We ran rev-vdW-DF2 on 1L-GaS on polar 1L-CuBiP2S6 (√3×√3 on 1×1 cells, rotated by 30°, the polar layer strained to fit, as the polar layer's dipole switches from away from GaS to toward it) (remark: not checked against measurements) and found that its ΔE/A is -0.84 meV Å⁻², its change in the vacuum-to-vacuum electrostatic potential difference, Δ(φ_above − φ_below) is 0.583 V and its change in the average electrostatic potential at the GaS atoms relative to that at the polar-layer atoms is 0.320 V.